CrTiN2 in P3m1, No. 156 by DFT (PBEsol) => calculated bandgap energy 0.0 eV
Ge3SSeTe in Cm, No. 8, applied [010]–[001] shear of +2.25% by PBE0@PBE => calculated bandgap energy 1.3 eV